Simulation summary

r²SCAN run on orthorhombic Zn₂InAsSe₂ in No. 44 finished: ε_elec from r2SCAN = 8.04
r²SCAN run on triclinic Mg₅Zn₁₄AlO(OH)₂₀F₁₉ in No. 1 finished: ε_elec from r2SCAN = 2.70